LiBePS4 (I-4, no. 82) | HSE06 | calculated energy gap 3.85 eV
YIn2O2 (R-3m, no. 166) | r²SCAN | calculated energy gap 0.00 eV
NbCuGa2 (P4/mmm, no. 123) | r²SCAN | calculated energy gap 0.00 eV
BaPtP2O7 (Pnna, no. 52) | HSE06 | calculated energy gap 4.29 eV
HgBe4TeSe3 (R3m, no. 160) | r²SCAN | calculated energy gap 0.00 eV
B3ON2H (Cm) | HSE06 | calculated energy gap 5.85 eV
Na3AgTe2 (Ibam) | r2SCAN+rVV10 | calculated energy gap 1.83 eV
K2BaOs4O12 (R-3, no. 148) | HSE06 | calculated energy gap 2.12 eV
ScZr2Ir2AgSnSb2 (Imm2, no. 44), start: r²SCAN | GW (G0W0@r2SCAN) | calculated energy gap 1.14 eV
V2MoO8 (Cmm2, no. 35) | r2SCAN+rVV10 | calculated energy gap 1.16 eV
CF4 (I-43m, no. 217) | HSE06 | calculated energy gap 11.48 eV
LiAg2Sb (Fm-3m) | r²SCAN | calculated energy gap 0.00 eV
Al4Si3N8 (P3m1, no. 156) | HSE06 | calculated energy gap 3.74 eV
CsReO4 (P213, no. 198) | PBE0 | calculated energy gap 7.10 eV
SbOF (P21/c) | vdW-DF-cx | calculated energy gap 3.32 eV
CuAu3Ga2Al2Te8 (P-4, no. 81) | r2SCAN+rVV10 | calculated energy gap 0.51 eV